* In4GaTe5 (space group C2/m), (100) surface, 6.2 Å film: MACE-MPA-0 (machine-learned potential) surface energy 0.25 J m-2
* Al3Ga2In3N7P (space group Cm, no. 8): DFT (PBEsol) volume 13.5 Å³ per atom
* HfMoN2 (space group P3, no. 143), neutral antisite Mo on the Hf sublattice (MoHf) (6-fold site), vs. pure elements, 36 atoms/cell: r2SCAN+rVV10 (remark: doubtful: it includes the strain energy of another functional's geometry) E_form 3.78 eV
* MgO, (001)-oriented surface, film 4.2 angstroms in thickness: PBE+D3 surface energy 1.36 J m-2 [experiment: surface energy = 1.2 J/m² ((001) face, extrapolated to 0 K)]